Calculated properties

Compound, Symmetry, System, Method, Remark, "ΔP_min, lowest principal value of the transition-state elastic dipole tensor less the orientational average of the ground-state one (P > 0 for expansion) [eV]", "Second-largest eigenvalue of the migration dipole tensor P_sad − ⟨Pgs⟩, ground state averaged over its orientations, positive sign for dilation [eV]", "max. principal value of the migration dipole tensor, transition state minus orientational average of the ground state (> 0 for expansion) [eV]"
wurtzite ZnO, P63mc, "Pt migration by the interstitial mechanism, path: the lowest for long-range travel within one plane, charge +1", PBEsol, a rival form or path lies close; the supercell may bias an open shell's anisotropy; not checked against measurements, -2.8, -0.7, 2.0